Simulation summary

B5InP6 (space group Amm2) by GFN1-xTB (tight binding) (remark: without LO-TO splitting) -> highest-frequency Γ mode without LO–TO splitting 1024 cm-1
Ge2O8SiSn (space group Imm2) by DFT (LDA) -> volume per atom 9 Å3/atom
FO2Ta (space group P4_2/mmc) by PET-MAD-S 1.6 (machine-learned potential) -> volume per atom 15 Å3/atom
Cu3Sn (space group P-6m2), on the lattice of Au3Sn by DFT-PBEsol (remark: doubtful) -> mean Fermi speed 9.562 10⁵ m/s
HfWO4 (space group Pc), -0.5% biaxial strain in the (001) plane by DFT-PBE -> distance from tungsten to the furthest atom in its first coordination sphere 2.191 angstrom, lattice strain perpendicular to the (001) planes 0.501 %
CO4Si (space group P2_1), +1.2% biaxial strain in the (001) plane by HSE06@PBE -> computed energy band gap 8.4 eV
InN2Sc (space group Cm) by PET-MAD-S 1.6+D3(BJ) (machine-learned potential) -> lowest zone-center optical phonon frequency (negative if imaginary) 119.2 cm-1
rhombohedral FeLaO3 by RPBE (remark: doubtful) -> spin polarization near E_F -56.37 %
RhRuZn2 (space group Fm-3m) by WC -> density of states N(E) averaged over approximately E_F ± 0.2 eV 1.359 states/eV per atom, mean Fermi speed 3.220 10⁵ m/s, spin polarization near E_F -41.44 %, maximum local spin moment 0.529 Bohr magnetons
scheelite-type O4SrW, at 7.5 GPa by rev-vdW-DF2 (remark: doubtful) -> electron effective mass m* 3.24 m_0
BiLiO6Ti2 (space group R3) by SevenNet-0 (machine-learned potential) -> volume per atom 12 Å3/atom
CdMgO4Pb2 (space group P4mm), at 2 GPa by rev-vdW-DF2 -> volume per atom 16 Å3/atom
ErLiSe2 (space group R-3m) by DFT-PBE -> unit-cell parameter a 4.085 angstrom, cell length c 19.17 angstrom, crystal density 5.974 g/cm³, nearest-neighbor distance averaged over all atoms 2.843 angstrom, minimum first-shell coordination distance d_min of Er 2.859 angstrom, distance from erbium to the furthest atom in its first coordination sphere 2.859 angstrom
MoO6W (space group C2/m) by DFT-PBEsol (remark: doubtful: the gap is so narrow that the bands may be inverted) -> electron effective mass m* 0.23 m_0
rhombohedral Cl3CsGe (space group R3m), +1.5% biaxial strain in the (0001) plane, other dimensions held by GW (G0W0@LDA) -> computed minimum direct band gap 3.973 eV
GeN4Si2 (space group P2_1/m), +1.6% uniaxial strain along [010], other dimensions held by DFT-PBEsol -> computed minimum direct band gap 3.652 eV
Co4InBi (space group P-6m2) by WC -> magnetic moment per atom 0.6 μB/atom
GeSi3 (space group P3m1), at 0.5 GPa by GW (G0W0@LDA) -> computed minimum direct band gap 1.158 eV
NiSi (space group Pmmn), at 8 GPa by DFT-PBE -> density of states N(E) averaged over approximately E_F ± 0.2 eV 0.274 states/eV per atom, mean Fermi speed 5.923 10⁵ m/s
In4PAs3 (space group P-43m) by DFT (LDA) -> lowest zone-center optical phonon frequency (negative if imaginary) 52.36 cm-1
CoHf2Pt3Si4 (space group C222) by DFT-PBE -> crystal density 11.99 g/cm³, nearest-neighbor distance averaged over all atoms 2.445 angstrom, unit-cell parameter a 5.541 angstrom, unit-cell parameter b 10.06 angstrom, cell length c 5.535 angstrom, mean bond length between the Pt site and its 4 nearest neighbours 2.431 angstrom
α-GeSe (space group Pnma), +2% biaxial strain in the (100) plane by GW (G0W0@PBE) -> computed energy band gap 1.3 eV; vs experimental value: unstrained GeSe (orthorhombic, Pnma): band gap 1.16 eV
AgTaO3 (space group R-3c), +3% uniaxial strain along [1-100] by DFT-PBEsol -> unit-cell parameter a 5.601 angstrom, cell length c 13.44 angstrom, crystal density 9.335 g/cm³, nearest-neighbor distance averaged over all atoms 2.066 angstrom, minimum first-shell coordination distance d_min of Ag 2.358 angstrom, distance from silver to the furthest atom in its first coordination sphere 2.361 angstrom; vs experimental value: unstrained AgTaO3 (perovskite type): density 9.244 g/cm³ (X-ray cell volume)
Cl6NiRu, sheet, -0.5% biaxial strain in its plane by DFT (LDA) -> ionisation energy 6.2 eV
HgS2SbSe, sheet, +0.8% biaxial strain in its plane by DFT-PBEsol -> nearest-neighbor distance averaged over all atoms 2.415 angstrom, vertical distance between the top and bottom atoms 5.271 angstrom, minimum first-shell coordination distance d_min of S 2.363 angstrom, distance from sulfur to the furthest atom in its first coordination sphere 2.695 angstrom
CoFe5 (space group P-3m1) by DFT (LDA) -> magnetic moment per atom 2.3 μB/atom
Al4AsP3 (space group Cm), -1.2% uniaxial strain along [010] by DFT (r2SCAN) -> distance from arsenic to the furthest atom in its first coordination sphere 2.445 angstrom, mean transverse strain ε_trans 0.293 %
Al6N5P (space group Cm) by DFT-PBE -> volume per atom 12 Å3/atom
Ru2CoNi (space group P4/mmm) by PET-OMat-S (machine-learned potential) (remark: doubtful: the cell is unstable against strain in DFT) -> C11 186.3 GPa, C12 281.0 GPa, C13 222.8 GPa, C33 312.9 GPa, C44 155.7 GPa
Cu3O2Se (space group P-6m2), at 2.5 GPa by DFT-PBEsol -> volume per atom 13 Å3/atom
N2NbZr (space group P4/mmm), -1.5% biaxial strain in the (001) plane by revPBE -> volume per atom 11 Å3/atom
ThO2 (space group I41/amd) by DFT (LDA) -> computed minimum direct band gap 2.846 eV; vs experimental value: ThO2 (Fm-3m): band gap 5.5 eV (approximate)